DFT results

r2SCAN meta-GGA predicts that VS2 [Pnnm] (remark: doubtful: it includes the strain energy of another functional's geometry) has an energy relative to the P42/mnm structure of -86.33 meV/atom.
BLYP predicts that rock-salt ZnO [Fm-3m] has an energy relative to the P42/mnm structure of 227.7 meV/atom.